At the DFT (r2SCAN) level, rock-salt ZrAs shows a minimum over directions of the phonon-limited resistivity ρ at 300 K (r2SCAN, with SOC correction if any) of 41.07 uOhm cm.
According to DFT (r2SCAN), Sc6C2O3 (C2/m, no. 12) has a magnetic moment per atom of 0.00 Bohr magnetons per atom.
According to r2SCAN+U, Fe4OF6 (C2/c) has a ρ_calc of 4.62 g/cm3 and an E_hull (compound itself excluded from the hull) of 36 meV/atom.
According to HSEsol, HgGaSbTe (I212121, no. 24) has a volume per atom of 31.0 Å³ per atom.